1. O vacancy near the interface of SiO2 on Si-strained Si0.75Ge0.25(001), 5.7 Å into the amorphous SiO2 from interface 1, total charge +1, reaction: Si-H-Si → Si-Si + H on a nearby anion: r2SCAN meta-GGA (remark: one path at one site in one model; not checked against measurements) E_a,fwd 2.46 eV
2. dangling bond on a silicon atom with two Si and one O nearest neighbors, in the vicinity of the HfO2/Si(001) interface, 0.4 Å into the Si from interface 1, the upper (001) face of Si against HfO2, total charge 0, reaction: Si-H + H′2 → Si-H′ + HH′: r2SCAN meta-GGA (remark: one path at one site in one model; the same calculation in HSE06 missed its lab check) E_a,fwd 2.05 eV
3. SiO2 on Si0.5Ge0.5(001) strained to Si, Si dangling bond (backed by two Si and one Ge, a centre of the Pb family) near the interface, 0.9 Å into the Si0.5Ge0.5 from interface 1, total charge 0, reaction: Si-Cl + H2O → Si-OH + HCl: r2SCAN+rVV10 (remark: one path at one site in one model; not checked against measurements) E_a,fwd 0.67 eV, reverse activation energy 0.19 eV, ΔE = E_final − E_initial 0.48 eV
4. a Ga dangling bond (backed by three N) near the interface of SiO2 on the polar faces of GaN, 0.7 Å into the GaN from interface 1, the Ga face, (0001), of GaN against SiO2, total charge 0, reaction: among the atoms of Ga-H + H′2, a step that breaks Ga-O, Ga-H and H-H and forms Ga-H and H-H: HSE06 hybrid DFT (remark: one path at one site in one model; a more direct path may be much lower; not checked against measurements) E_a,fwd 0.87 eV
5. unsaturated bond on a Si atom bonded to three C atoms, close to the interface of SiO2 on 4H-SiC(1-100), 0.2 Å into the 4H-SiC from interface 1, total charge 0, reaction: Si• + HF → Si-F + H: HSE06 hybrid DFT (remark: one path at one site in one model; the released atom ends up bonded, not free; a higher saddle may be missing; not checked against measurements) E_a,fwd 0.87 eV